First-principles data

formula  symmetry  case  theory  remark  magnetic moment [μB per atom]  observed
intermetallic CrCo2In  I4/mmm, #139  -  HSE  -  1.85  CrCo2In (Fm-3m): saturation moment per atom 0.295 μB (at 4.2 or 5 K)
Cl2F2V  P2/c, #13  -  MS1  -  0.20  -
intermetallic Mn3Pt  P6_3/mmc, #194  fixed Mn3Pb cell  GGA-PBEsol  -  2.75  -
FeC2N2S2  C2/m  -  PBEsol+SOC  not the ground state  0.57  -
Br5CrLi2O  Cm, #8  -  PBEsol+SOC  -  0.11  -
intermetallic MnPd2In  Fm-3m, #225  P = 2.5 GPa  rVV10+SOC  -  1.02  -
intermetallic Na2Ni3  C2/m, #12  -  HSE  -  0.37  -
barium copper oxide BaCu3O4  Cmmm, #65  [001] axis strained uniaxially by +1.5%  HSE  doubtful  0.12  -
F2Fe2OPb2S2  I4/mmm, #139  (001) in-plane biaxial strain of -1%  r²SCAN+rVV10  -  0.89  -
hafnium chromium nitride Hf2CrN3  Immm, #71  (001) in-plane biaxial strain of +1.5%  BLYP+SOC  -  0.38  -
B2FeO6Tl  R-3, #148  fixed InFeB2O6 cell  mTASK  -  0.50  -
lanthanum iridium oxide La6IrO12  R-3, #148  [0001] axis strained uniaxially by +2.4%  AM05  -  0.16  -